tetragonal CsRbF$_4$ (space group I4$_1$/amd); PBEsol (remark: doubtful); electron effective mass: 3.65 m_e
cubic Cs$_2$NaFeBr$_6$ (space group Fm-3m); M06-SX (remark: not the ground state; doubtful: the result may have an error that comes from the set-up or the analysis); electron effective mass: 0.85 m_e
orthorhombic carbon tet (space group Cmc2$_1$); r2SCAN+D3(BJ); electron effective mass: 2.36 m_e
Ge2SeTe (space group Pmn21); rev-vdW-DF2 (remark: doubtful: the gap is so narrow that the bands may be inverted); electron effective mass: 0.25 m_e
tetragonal AgMnZnAsTe$_4$ (space group I-4); BEEF-vdW; electron effective mass: 2.18 m_e
hexagonal LuCuO$_2$ (space group P6$_3$/mmc); r2SCAN; electron effective mass: 0.67 m_e
monoclinic MgSnAs$_2$O$_8$ (space group C2/m), keeping the MgSnP$_2$O$_8$ lattice; PBEsol; electron effective mass: 0.36 m_e
cubic Sr$_2$ZrSnO$_6$ (space group Fm-3m); HISS; electron effective mass: 0.38 m_e
rhombohedral GeBi$_2$Te$_4$ (space group R-3m), uniaxially strained by -2.4% along [11-20]; r2SCAN+rVV10; electron effective mass: 0.12 m_e
rhombohedral InAl$_4$As$_4$Sb (space group R3m), biaxial ε$_∥$ = +0.5%, (0001) plane; HSE06; electron effective mass: 0.11 m_e
triclinic C$_6$H$_6$AlIO$_2$ (space group P-1), under 2 GPa pressure; rev-vdW-DF2 (remark: doubtful); electron effective mass: 3.42 m_e
cubic indium digermanate (space group Fd-3m); r2SCAN; electron effective mass: 0.22 m_e
orthorhombic copper(I) dicyanamide (space group Cmcm); r2SCAN+D3(BJ); electron effective mass: 0.37 m_e
AgNCO (space group P21/m), at 1.5 GPa; GLLB-SC; electron effective mass: 1.47 m_e
trigonal Mg$_2$Cd$_2$SSe$_3$ (space group P3m1); PBEsol+D3(BJ); electron effective mass: 0.13 m_e
GeSiO4 (space group Fdd2), +3% uniaxial strain along [001], other dimensions held; PBEsol; electron effective mass: 0.49 m_e
Ca4N2BrI (space group R-3m); r2SCAN; electron effective mass: 0.57 m_e
monoclinic C$_4$H$_5$N$_2$O$_3$P (space group P2$_1$/c), under 4 GPa pressure; LDA; electron effective mass: 2.01 m_e
monoclinic Na$_3$BrI$_2$ (space group Cc), P1 chemical order, 56% hetero-pairs; PBEsol+D3(BJ); electron effective mass: 0.37 m_e
Fr2AsOF5 (space group I4mm), at 6 GPa; HSE06; electron effective mass: 0.60 m_e
C6H12Te2 (space group P-1); rVV10; electron effective mass: 1.67 m_e
monoclinic Cd$_2$TaN$_3$ (space group C2/m), uniaxially strained by +1.6% along [100]; PBEsol (remark: doubtful); electron effective mass: 0.68 m_e
rhombohedral In$_4$Ga$_2$AlP$_7$ (space group R3m), uniaxially strained by +1% along [1-100]; r2SCAN; electron effective mass: 0.13 m_e
orthorhombic AgNa$_2$AsS$_4$ (space group Pmn2$_1$); TASK; electron effective mass: 1.55 m_e
rhombohedral KBi$_2$NbO$_6$ (space group R3); r2SCAN (remark: doubtful: two programs disagree under PBEsol); electron effective mass: 1.13 m_e
trigonal Ga$_2$Al$_2$NP$_3$ (space group P3m1); r2SCAN; electron effective mass: 0.19 m_e
trigonal Ga$_5$Al$_3$Se$_7$S (space group P3m1), sheared by +1.5% between the [11-20] and [0001] axes; rev-vdW-DF2; electron effective mass: 0.20 m_e
triclinic MgMn$_2$NbO$_6$ (space group P1); vdW-DF-cx; electron effective mass: 2.64 m_e
triclinic C$_{30}$H$_{20}$ (space group P-1); LDA (remark: doubtful); electron effective mass: 5.40 m_e
monoclinic C$_6$H$_3$Cl$_3$ (space group C2/c), under 2 GPa pressure; LDA; electron effective mass: 2.85 m_e
ScAgHfSe4 (space group Imma); r2SCAN; electron effective mass: 0.29 m_e
orthorhombic La$_3$TiO$_4$Cl$_5$ (space group Pnma), biaxial ε$_∥$ = -3%, (100) plane; r2SCAN+D3(BJ); electron effective mass: 2.23 m_e